Calculated properties

At the DFT-PBEsol level, Sr2ZrTiO6 in I4/m, No. 87 (uniaxial strain ∥ [110]: -2.25%, transverse dimensions constant) (remark: doubtful) shows a conduction-band effective mass of 0.79 mₑ.
According to DFT (LDA), HfZr4CN4 in R-3m, No. 166 (under biaxial strain of +3% in the (11-20) plane, other dimensions fixed) has a mean nearest-neighbour (NN) spacing of 2.289 angstrom, a smallest first-neighbour distance of zirconium of 2.290 angstrom and a distance from zirconium to the furthest atom in its first coordination sphere of 2.383 angstrom.
According to DFT (LDA), HfSSe in P3m1, No. 156 (+2% [11-20] uniaxial strain) has a calculated bandgap of 0.4 eV.
According to GW (G0W0@LDA), antifluorite Li2S in Fm-3m (+2.4% biaxial strain in the (110) plane) has a calculated bandgap of 5.1 eV.
At the GFN1-xTB (tight binding) level, HfTi3Se8 in I-42m, No. 121 (remark: doubtful) shows a VRH shear modulus G of 20.01 GPa, a VRH Young's modulus of 55.06 GPa, an isotropic Poisson ratio (VRH) of 0.376, a polycrystalline P-wave velocity of 3.934 km s⁻¹, a polycrystalline shear wave velocity of 1.755 km s⁻¹ and a Debye temperature ΘD from the average sound velocity of 216.0 K.
At the PET-OMat-S (machine-learned potential) level, HgMn5Se2Te4 in P3m1, No. 156 shows a frequency of the lowest Γ-point optical mode (negative values denote imaginary frequencies) of 17.58 cm⁻¹.
At the DFT-r2SCAN level, CdSc2SnO6 in P-6m2 shows a mass density of 5.206 g/cc, a mean nearest-neighbour (NN) spacing of 2.048 angstrom, a lattice parameter a of 3.539 angstrom, a c of 12.26 angstrom and an avg. NN distance at the Sc site (6 neighbors) of 2.247 angstrom.
According to PBE+D3(BJ), cuprous bromide in I41/amd, No. 141 has a mass density of 5.002 g/cc, a mean nearest-neighbour (NN) spacing of 2.264 angstrom, a lattice parameter a of 6.350 angstrom, a c of 9.448 angstrom and an avg. NN distance at the Cu site (2 neighbors) of 2.264 angstrom. Experimentally, CuBr (zincblende, F-43m) has a density of 5.169 g/cm³ (single crystal, 300 K, X-ray density).
According to PW91, GeFe2O4 in Fd-3m, No. 227 has a net magnetic moment μ of 1.1 Bohr magnetons per atom.
According to revPBE, Lu2SSe2 in P-6m2, No. 187 has a calculated bandgap of 1.1 eV.
According to revPBE+D3, Cd3F2Br2Cl2 in Fmmm, No. 69 has a cell volume per atom of 30 A^3/atom.
According to DFT-r2SCAN, ruthenium diarsenide in Pnnm, No. 58 (in the RuP2 lattice) (remark: without LO-TO splitting) has a highest Γ-point phonon frequency of 385 cm⁻¹.
At the PET-MAD-S 1.6 (machine-learned potential) level, Li3Pt in Fm-3m (remark: without LO-TO splitting) shows a highest Γ-point phonon frequency of 438 cm⁻¹.
According to DFT-HSE06, titania in Pnma, No. 62 has a calculated bandgap of 4.8 eV. Measurements on TiO2 (phase not stated) find a band gap of 3.2 eV (pure).
At the r2SCAN+D3(BJ) level, La3Tl in Pm-3m, No. 221 (ε_biax = +1.5% in the (001) plane) shows an electronic density of states near the Fermi level (within about 0.2 eV) of 1.369 states/eV per atom, a ΔE vs. the undeformed cell of 2.023 meV/atom and an avg. in-plane stress (+ = tension) of 0.748 GPa.
According to MACE-MPA-0 (machine-learned potential), In2GaAlO6 in P-6m2 (+2% biaxial strain in the (0001) plane) has a cell volume per atom of 12 A^3/atom.
According to rev-vdW-DF2, Ge2Ga2S5 in P-3m1 has an enthalpy of formation of -0.5 eV/atom.
At the PBE+D3(BJ) level, ZrVS4 in P-3m1, No. 164 (ε_biax = +0.5% in the (0001) plane) shows a lattice parameter a of 3.465 angstrom, a c of 11.07 angstrom, a mass density of 3.900 g/cc, a mean nearest-neighbour (NN) spacing of 2.464 angstrom, a smallest first-neighbour distance of zirconium of 2.525 angstrom and a distance from zirconium to the furthest atom in its first coordination sphere of 2.525 angstrom.
At the DFT-r2SCAN level, SnSiO4 in Pc, No. 7 (under biaxial strain of +2% in the (001) plane, other dimensions fixed) shows a conduction-band effective mass of 0.61 mₑ.
According to DFT-PBEsol, YScIn2Al2N6 in P3m1, No. 156 (+1% [0001] uniaxial strain) has an average transverse strain of -0.191 %.
According to DFT-PBE, MgCd2ZnTe4 in I-4, No. 82 (ε_biax = -0.5% in the (001) plane) has a lattice parameter a of 6.447 angstrom, a c of 13.04 angstrom, a mass density of 5.057 g/cc, a mean nearest-neighbour (NN) spacing of 2.744 angstrom, a smallest first-neighbour distance of magnesium of 2.807 angstrom and a distance from magnesium to the furthest atom in its first coordination sphere of 2.807 angstrom.
At the GFN1-xTB (tight binding) level, Si3C in R3m (-2% uniaxial strain along [0001]) (remark: doubtful: it relaxed to a cell whose proportions differ from the given one's by over 8%) shows an electronic density of states near the Fermi level (within about 0.2 eV) of 0.080 states/eV per atom, a ΔE vs. the undeformed cell of 4.454 meV/atom and an applied uniaxial stress (σ > 0 for tension) of -4.640 GPa.
At the GFN1-xTB (tight binding) level, indium(III) phosphide in R-3m, No. 166 shows a ΔE relative to the ZB phase of 64.93 meV/atom.
At the MACE-MPA-0 (machine-learned potential) level, SiGe in R-3m, No. 166 (ε_biax = +1.5% in the (0001) plane) shows a cell volume per atom of 22 A^3/atom.